First-principles data

Cl18KNb6Y [R3], neutral V_Nb center, in the niobium-rich limit
functional: r²SCAN+rVV10
formation energy: 4.38 eV